Calculations on AlCl3 on Si(111) whose top Si atoms each carry one F (coverage 0.87 per nm², intact) with RPBE-D3//r2SCAN+rVV10 (remark: not checked against measurements; an idealized termination) yield an adsorption energy referenced to half a gas-phase Al2Cl6 molecule of 0.21 eV.

With r2SCAN meta-GGA, we obtain for an In atom (bonded to 6 O; to 5 O without the defect; 3.51 Å from the defect) at interstitial H (charge -1; as H on metal; nearest metals In at 1.8 Å, In at 2.0 Å, Ga at 2.1 Å, In at 2.6 Å and In at 3.5 Å) in amorphous In-Ga-Zn oxide (In:Ga:Zn = 4:2:3) (remark: not checked against measurements; a learned potential made the glass; usually not the lowest form at this charge; without the cell's charged background, about 0.2 eV higher per unit of positive charge; with the core hole its sign may differ) a ΔEB(In 1s, initial state) with respect to the pristine-film In average of 0.17 eV and an In 1s BE shift (initial state only, same atom, defective minus pristine) of -0.13 eV.

Calculations on the reaction Ti(N(CH3)2)2* + H* → Ti(N(CH3)2)* + HN(CH3)2* on Al-terminated γ-TiAl(110) with harmonic transition-state theory on rev-vdW-DF2 (remark: this method missed its lab check on barriers; the saddle is only one stage's, and another may be higher; DFT didn't follow the whole path) yield a log10 of the forward rate constant in s⁻¹ at 200 °C, per site at unit coverages of -4.4, a log10 of the forward rate constant in s⁻¹ at 300 °C, per site at unit coverages of -1.2, a log10 of the forward rate constant in s⁻¹ at 400 °C, per site at unit coverages of 1.1 and a base-10 logarithm of the per-site reverse rate constant in s⁻¹ at 300 °C and unit coverages of 9.8.

Calculations on the decomposition of the CoF adsorbate to Co and F adatoms on cobalt (0001) with r2SCAN+rVV10//rev-vdW-DF2 (remark: this method puts whole depositions too far uphill) yield a surface reaction energy ΔE, each adsorbate in its own cell of 0.16 eV.

With LAK, we obtain for hexagonal Co3ZrB2 (P6/mmm, no. 191) (r2SCAN structure) (remark: the lattice has imaginary phonons at 295 K in one or more functionals) a resistivity–mean free path product for transport along a, constant-λ approximation of 23.9 ×10⁻¹⁶ Ω m², a resistivity–mean free path product for transport along c, constant-λ approximation of 5.53 ×10⁻¹⁶ Ω m² and a resistivity-mean free path product ρλ in the constant-λ approximation (from the orientationally averaged conductivity) of 11.3 ×10⁻¹⁶ Ω m².

With r2SCAN-D4/SMD//B3LYP-D4 with 12 explicit outer waters, we obtain for [FeF3(H2O)3]⁻ = [FeF3(OH)(H2O)2]²⁻ + H⁺ (aqueous) (remark: the same calculation in ωB97M-V/SMD missed its lab check; the method's mean absolute error on like measurements is 2.6 log units) a negative base-10 logarithm of the acid dissociation constant at 25 °C of 11.5.

Calculations on Al,Ti-codoped m-ZrO2 (P21/c), 12.5% Al and 6.25% Ti per cation site, compensating V_O on 3.12% of O sites (stress-free, one quasi-random Zr26Al4Ti2O62 cell) with HSE06 hybrid DFT (remark: not checked against measurements) yield a smallest pseudocubic lattice constant of 5.109 Å, an intermediate axis length of the pseudocubic unit cell of 5.127 Å and a max(apc, bpc, cpc) of 5.307 Å.

With HSE06 (partly with r2SCAN force constants) + T-matrix and Boltzmann transport, we obtain for Be on Al's site in α-Al2O3 (R-3c) (charge +3, Be relaxed off the site, no free-carrier scattering, 1e20 defects/cm³) (remark: the same calculation in r2SCAN missed its lab check on dopants that give free carriers) a mean phonon-defect scattering rate τ⁻¹ at 2 THz from the mass perturbation VM alone of 0.031 ns⁻¹, a mean phonon-defect scattering rate τ⁻¹ at 3 THz from the mass perturbation VM alone of 0.16 ns⁻¹, a mean phonon-defect scattering rate τ⁻¹ at 4 THz from the mass perturbation VM alone of 0.51 ns⁻¹, a mean phonon-defect scattering rate τ⁻¹ at 6 THz from the mass perturbation VM alone of 2.9 ns⁻¹, a mean phonon-defect scattering rate τ⁻¹ at 8 THz from the mass perturbation VM alone of 13 ns⁻¹ and a mean phonon-defect scattering rate τ⁻¹ at 12 THz from the mass perturbation VM alone of 21 ns⁻¹.

Calculations on an In atom (bonded to 6 O; 3.25 Å from the defect) at an O vacancy (charge +2; the missing O was bonded to 2 In and 1 Zn; nearest metals Zn at 2.2 Å, In at 2.3 Å, In at 2.7 Å, Zn at 3.2 Å and In at 3.3 Å) in amorphous In-Ga-Zn-O (In:Ga:Zn = 5:1:3) with HSE06 on r2SCAN geometries (remark: such values missed their lab check, which had only other elements; a learned potential made the glass) yield a ¹¹⁵In quadrupole coupling C_Q (eQV_zz/h) of 92 MHz.

Calculations on a substrate-free HfO2 film with a thickness of 8 cation layers, cut parallel to the (101) plane of the polar Pca21 crystal (polar axis c, with 1 × (O²⁻ added on the positive face and O²⁻ taken off on the negative face) per 36 Å² cell) with LDA on r2SCAN+rVV10 geometries (remark: not checked against measurements; includes the effect of the field from its faces' net charge) yield a surface excess energy per unit area relative to the parent crystal, averaged over both sides of 2.100 J m-2, an excess energy over the monoclinic bulk crystal (space group P21/c) of 645.0 meV per cation and a (E − E_bare)/N for N charge pairs placed on the film's surfaces of -0.480 eV.

Calculations on a surface Mo atom (bonded to O and 10 Mo, and to F of the adsorbate; 1.1 Å below the adsorbate-free surface's top heavy atom) beside intact adsorbed HF on O-covered Mo(110) (0.50 ML, threefold sites, 2×1) (coverage 0.89 per nm²) with r2SCAN+rVV10 (remark: at best metastable, as a reacted form is lower) yield a length of the Mo–O bond of 2.15 Å, a minimum Mo–Mo bond length of 2.58 Å, a longest Mo–Mo bond length of 3.21 Å and a bond length between surface Mo and adsorbate F of 2.39 Å.

Calculations on an O atom (bonded to 3 In and 1 Zn; 2.89 Å from the defect) at an O vacancy holding one H (charge -1; as H on metal; the missing O was bonded to 3 In; nearest metals In at 1.9 Å, In at 2.0 Å, In at 2.4 Å, In at 2.7 Å and Zn at 4.0 Å) in amorphous InZnO_x (In/Zn = 5/1) with r2SCAN meta-GGA (remark: such values missed their lab check; a learned potential made the glass; the structure isn't a minimum in HSE06; it may ionize in a larger cell; metals trap two of the electrons, and in HSE06 such forms are almost never as stable as charge +1) yield a ¹⁷O quadrupolar coupling constant C_Q of 1.21 MHz and a ηQ of 0.85.

With B2GP-PLYP-D3(BJ)//ωB97X-D3(BJ), we obtain for gas-phase RuBr2(CO) fragmenting into RuBr(CO) and atomic bromine (remark: not checked against measurements; a ground state's spin is unsure) an energy required to break the bond at T = 0 K of 2.91 eV.

With r2SCAN+rVV10, we obtain for an Al dangling bond (backed by three N) near the interface of Si3N4 on the polar faces of Al0.25Ga0.75N (0.7 Å into the Al0.25Ga0.75N from interface 1, the metal face, (0001), of Al0.25Ga0.75N against Si3N4, total charge 0, reaction: Al• + H2 → Al-H + H) (remark: one path at one site in one model; the H2 is bound to the site; the released atom ends up bonded, not free; not checked against measurements) an initial-state energy, EIS, with the lone neutral dangling bond and H2 in the gas phase as the energy zero of 0.41 eV, a relative energy of the transition state (zero: separated neutral dangling bond and H2 gas molecule) of 0.91 eV, a ΔEFS vs. DB⁰ + H2(g) of -0.30 eV and an E(separated products) − E(separated reactants) of 1.00 eV.

Calculations on the gas-phase reaction Zn(C2H5)Cl → Zn(C2H5) + Cl with RPBE//PBE0-D3(BJ) (remark: not checked against measurements) yield a ΔH_rxn at 298 K of 415.5 kJ mol⁻¹.

With PBE0-D3(BJ) on r2SCAN+rVV10 geometries, we obtain for the reaction Si-O + HBr → Si-Br + H-O of one molecule with one Si-O bond in porous carbon-doped oxide (SiCOH) with a methyl-to-silicon ratio of 2:3 (Si27C18O45H54 supercell) (at one 1.61 Å bond picked as typical, with the attacked Si bonded to 4 O, and the leaving O to 2 Si at an angle of 143° to the bond) (remark: the same calculation in r2SCAN+rVV10 missed its lab check on reaction energies; the glass is a bond-switching model) a net reaction energy E_rxn (reference: molecule in vacuum and empty glass matrix, negative values favorable) of 0.40 eV.

With r2SCAN meta-GGA, we obtain for Ba-doped polar orthorhombic HfO2 (Pca2₁) with Ba on 3.12% of cation sites and charge-compensating vacancies on 1.56% of O sites ((111) film at 0% biaxial strain, one quasi-random Hf31BaO63 cell, uniform polarization reversal with oxygen crossing the cation planes, through Pbcm) (remark: not checked against measurements) a polarization switching barrier of 169.6 meV per formula unit, a ΔE between final and initial polarization states, E_final − E_initial, with dopants kept on their original sites of -0.1 meV per formula unit and a half the switched polarization along c of 66.3 μC/cm2.

With DD-RSH-CAM, we obtain for Ti on Al's site in Al7BN8 (Cm) (an ordered alloy, on the 4b site with 4 N neighbours at a mean 1.90 Å) (remark: a further charge may be stable; this method missed its lab check) a highest stable charge state of 1 e.

Calculations on a neutral Ru atom interacting with a neutral Ba atom in vacuum (lowest electronic state found) with scalar-relativistic r2SCAN yield an energy of the highest occupied orbital at an internuclear distance of 0.35 Å of -4.85 eV, an energy of the highest occupied orbital at an internuclear distance of 0.4 Å of -4.77 eV, an energy of the highest occupied orbital at an internuclear distance of 0.45 Å of -4.96 eV, an energy of the highest occupied orbital at an internuclear distance of 0.5 Å of -3.26 eV, an energy of the highest occupied orbital at an internuclear distance of 0.6 Å of -5.22 eV and an energy of the highest occupied orbital at an internuclear distance of 0.7 Å of -3.33 eV.

Calculations on a carbon dopant on a silicon site paired with an interstitial hydrogen atom in beta-Si3N4 (P6_3/m, no. 176) (charge -1, Cs symmetry, atom: the defect's C, with 1 H and 3 N as neighbours) with r2SCAN meta-GGA (remark: the defect has a further local mode, which wasn't calculated) yield a single-atom spring constant k_max along the stiffest direction with all other atoms clamped of 53.4 eV/Å², an on-site IFC (intermediate axis, other atoms fixed) of 33.9 eV/Å² and a self-force constant along the softest principal axis with the rest of the lattice frozen of 22.6 eV/Å².

Calculations on the gas-phase protolysis Ir(acac)(cod) + N2H4 → Ir(NH2NH)(cod) + Hacac (Hacac: acetylacetone (enol), acac: acetylacetonate, cod: 1,5-cyclooctadiene) with transition-state theory with Eckart tunneling on PBE0-D3(BJ)//ωB97X-D3(BJ) (remark: the same calculation in ωB97M-V missed its lab check on rates) yield a log₁₀[k∞(100 °C)/(cm³ molec⁻¹ s⁻¹)] of -24.4, a log₁₀[k∞(200 °C)/(cm³ molec⁻¹ s⁻¹)] of -22.3, a log₁₀[k∞(300 °C)/(cm³ molec⁻¹ s⁻¹)] of -20.9 and a log₁₀[k∞(400 °C)/(cm³ molec⁻¹ s⁻¹)] of -19.9.

With r2SCAN on HSE06 geometries, we obtain for a nitrogen dopant on an oxygen site paired with a missing magnesium atom in cubic MgO (Fm-3m, no. 225) (charge -2, spin 1/2, about C4v symmetry, nucleus: Mg with 5 O at 2.05 to 2.18 Å and 1 N at 2.09 Å, 2.09 Å from the atom with the most spin, mean of 4 alike) a ²⁵Mg NQCC of -6.38 MHz and a spin density integrated over the atom's Voronoi cell of -0.002 electrons.

With r2SCAN meta-GGA, we obtain for an In atom (bonded to 5 O and 1 H; to 6 O without the defect; 1.96 Å from the defect) at an O vacancy holding two H (charge 0; as two H on metals; the missing O was bonded to 1 In and 3 Zn; nearest metals Zn at 2.1 Å, Zn at 2.1 Å, Zn at 2.3 Å, In at 2.3 Å and Zn at 3.2 Å) in amorphous In-Zn oxide (In:Zn = 1:3) (remark: such values missed their lab check, which had only other elements; a learned potential made the glass) a ¹¹⁵In quadrupole coupling C_Q (eQV_zz/h) of 135 MHz and a ηQ of 0.78.

Calculations on the gas-phase dissociative electron attachment e⁻ + Ta(NtBu)(OH)3 → Ta(NtBu)(OH)2 + OH⁻ with PBE0-D3(BJ)//ωB97X-D3(BJ) (remark: not checked against measurements) yield a thermochemical threshold at 0 K of 3.74 eV.

With DD-PBE0 on r2SCAN+rVV10 geometries, we obtain for lakargiite (ZrCaO3) a calculated band gap of 6.08 eV.

With r2SCAN+rVV10, we obtain for a C atom (bonded to 2 H and 2 C; one of 2 alike) of intact adsorbed BuOH on pristine TiN (100) facet (coverage 0.86 per nm²) a minimum bond distance r_min(C–H) of 1.09 Å, a maximum C–H bond length of 1.10 Å, a d_C-C of 1.52 Å and a height z (z = 0 at the top heavy atom of the adsorbate-free surface) of 3.3 Å.

With HSE06 hybrid DFT, we obtain for a lanthanum dopant on a scandium site in cubic Sc2O3 (Ia-3, no. 206) (on the 8a site with 6 O neighbours at a mean 2.12 Å, with the pure elements as reservoirs) (remark: a hybrid suits this metal reservoir poorly; not checked against measurements) a formation energy with the Fermi level at midgap of 1.85 eV, a stable charge state q at midgap EF of 0.00 e, a defect formation energy of the +1 charge state for EF at the valence band edge of 1.40 eV and a defect formation energy of the 0 charge state for EF at the valence band edge of 1.85 eV.

Calculations on the formation of MoONCl2* and Cl* from MoONCl3* on the Mo/N-terminated β-Mo2N(001) slab with r2SCAN+rVV10//rev-vdW-DF2 (remark: the same calculation in rev-vdW-DF2 missed its lab check) yield an energy barrier for the surface reaction from the adsorbed initial state of 0.24 eV.

Calculations on the gas-phase reaction Al(NEt2)3 → AlH(NEt2)2 + EtN=CHMe with transition-state theory on CCSD(T)//PBE0-D3(BJ) (remark: not checked against measurements) yield a log10 of the high-pressure-limit rate constant in s⁻¹ at 200 °C of -4.8, a log10 of the high-pressure-limit rate constant in s⁻¹ at 300 °C of -1.7 and a log10 of the high-pressure-limit rate constant in s⁻¹ at 400 °C of 0.5.

With B3LYP-D4/C-PCM, we obtain for the first transition state in the aqueous cleavage of the Si-Si bond of Si(SiH3)(OH)2-SiH3 (a cluster model of silicon) by HF with H3O⁺ (3 further explicit waters, etchant at 1 mol/L, its parts already together, associative path; at this point: Si-F forms and H transfer) a Si(central)–Si(leaving) bond length of 2.392 Å, an unsigned wavenumber of the imaginary mode of 140 cm^-1, an internuclear distance of the nascent Si–F bond of 2.096 Å and an angle between the forming bond and the leaving-group bond of 178 °.

With binary-encounter-Bethe (BEB) theory on Hartree-Fock orbitals with an ωB97M-V threshold, we obtain for gaseous CH2ClI (name: chloroiodomethane) (remark: not checked against measurements) a peak electron-impact total ionization cross section (TICS) of 11.1 Å² and an electron energy at which the ionization cross section peaks of 62 eV.

Calculations on the gas-phase ion-pair formation e⁻ + GaCl2(dmae) → GaCl(dmae)⁺ + Cl⁻ + e⁻ (dmae: 2-dimethylaminoethoxo) with B2GP-PLYP-D3(BJ)//ωB97X-D3(BJ) (remark: not checked against measurements) yield a thermochemical threshold at 0 K of 7.07 eV.